[transition-state theory with Eckart tunneling on ωB97M-V//ωB97X-D3(BJ)] the gas-phase abstraction Ru(PhEt)(chd) + F → Ru(cyclo[C(CH2CH2)CHCHCHCHCH])(chd) + HF, PhEt: ethylbenzene, chd: 1,3-cyclohexadiene (remark: not checked against measurements; in ωB97M-V at 300 °C it's limited by collisions, so only an upper bound; overstated, as the saddle lies below the reactants): log10 of the bimolecular rate constant in cm³/(molecule·s) at 100 °C (high-pressure limit) = -9.3, log10 of the bimolecular rate constant in cm³/(molecule·s) at 200 °C (high-pressure limit) = -9.2, log10 of the bimolecular rate constant in cm³/(molecule·s) at 300 °C (high-pressure limit) = -9.2, log10 of the bimolecular rate constant in cm³/(molecule·s) at 400 °C (high-pressure limit) = -9.2
[transition-state theory with Eckart tunneling on r²SCAN-D4//ωB97X-D3(BJ)] gas-phase protolysis NbCp(CO)4 + HI → NbI(CO)4 + CpH (remark: the same calculation in ωB97M-V missed its lab check on rates): log10 of the bimolecular rate constant in cm³/(molecule·s) at 100 °C (high-pressure limit) = -29.7, log10 of the bimolecular rate constant in cm³/(molecule·s) at 200 °C (high-pressure limit) = -26.4, log10 of the bimolecular rate constant in cm³/(molecule·s) at 300 °C (high-pressure limit) = -24.2, log10 of the bimolecular rate constant in cm³/(molecule·s) at 400 °C (high-pressure limit) = -22.7